BiInO2 (space group R-3m), no spin by r²SCAN+rVV10 -> crystal density 9.52 g/cm3, crystal binding energy relative to isolated atoms 3.92 eV atom⁻¹, total density of states (TDOS) at EF 0.171 per eV per atom
Ba3Ca2Si2N6 (space group C2/c) by r²SCAN+rVV10 -> crystal density 4.75 g/cm3, E_hull (compound itself excluded from the hull) -34 meV per atom, crystal binding energy relative to isolated atoms 5.10 eV atom⁻¹
mullite-type Bi₂Ga₄O₉ by r²SCAN -> crystal density 7.14 g/cm3, E_hull (compound itself excluded from the hull) -21 meV per atom, crystal binding energy relative to isolated atoms 4.61 eV atom⁻¹
Pd₄InSi (space group Pnma) by r²SCAN -> crystal density 10.04 g/cm3, E_hull (compound itself excluded from the hull) 13 meV per atom, crystal binding energy relative to isolated atoms 4.53 eV atom⁻¹, total density of states (TDOS) at EF 0.31 per eV per atom
spiroffite-type Co₂Te₃O₈ by r²SCAN+U -> crystal density 5.46 g/cm3, E_hull (compound itself excluded from the hull) -25 meV per atom
CoSn (space group P2₁3) by r²SCAN -> crystal density 9.28 g/cm3, E_hull (compound itself excluded from the hull) 234 meV per atom, crystal binding energy relative to isolated atoms 3.76 eV atom⁻¹, total density of states (TDOS) at EF 0.12 per eV per atom
Ba3PdIn2 (space group C2/c) by r²SCAN -> crystal density 5.44 g/cm3, E_hull (compound itself excluded from the hull) 42 meV per atom, crystal binding energy relative to isolated atoms 3.04 eV atom⁻¹, total density of states (TDOS) at EF 0.65 per eV per atom
Zr₃Bi (space group P6₃/mmc), ISPIN = 1 by r²SCAN -> crystal density 8.72 g/cm3, crystal binding energy relative to isolated atoms 5.06 eV atom⁻¹, total density of states (TDOS) at EF 1.28 per eV per atom